First-principles data

Q: What does r2SCAN+rVV10 give for orthorhombic SnAuTe (space group Pca21)?
A: The average interband contribution to Im(ε) in the 800–2500 nm range is 30.

Task: estimate the r2SCAN result for orthorhombic SnAu2Sc3 (space group Cmmm).
Answer: average interband contribution to Im(ε) in the 800–2500 nm range 26